Simulation summary

Ni substituting for Si at the Σ5 (310)[001] symmetric tilt grain boundary in fluorite NiSi2, substituting on the most compressed Si site, one antisite atom per 0.92 nm²
functional: DFT-r2SCAN
remark: not checked against measurements
segregation energy from a substitutional site in bulk NiSi2 (negative if bound): 0.87 eV